crystal, symmetry, case, theory, result
Mn3Fe3GaBi, P-6m2, -1% uniaxial strain along [0001], GGA-PBE, "density of states within about 0.2 eV of the Fermi level 0.838 states/eV per atom; spin polarisation near the Fermi level 15.64 %; largest spin moment on one atom 2.017 μB; energy relative to the unstrained cell 0.698 meV/atom; uniaxial stress, positive in tension -2.070 GPa"
monoclinic MoCr3O8, P2/m, uniaxial strain ∥ [001]: -2.4%, PET-OMat-S (machine-learned potential), volume 10 Å³ per atom